DFT results

According to r²SCAN, the La-Ru-Pt compound La3RuPt (space group P21/c) has a calculated band gap of 0.00 eV. At the r²SCAN level, the Mg-Rh-Pt compound MgRhPt2 (space group Cmmm) shows a CIELAB lightness L* of 87, a CIELAB red-green coordinate a* of 0.00, a b* coordinate in CIELAB colour space of 5 and a CIELAB chroma of 5. At the r2SCAN+rVV10 level, La4N2Te3 (space group C2/c) shows a Te 5s PDOS per atom integrated over occupied states of 1.7, a mean energy of the filled tellurium 5s states measured from the valence band edge of -10.03 eV, a Te 5p PDOS per atom integrated over occupied states of 4.6 and a mean energy of the filled tellurium 5p states measured from the valence band edge of -1.68 eV. According to r²SCAN, the Ba-Ni-Ga compound BaNi5Ga3 (space group Cmcm) has a volume of 15.7 Å³ per atom.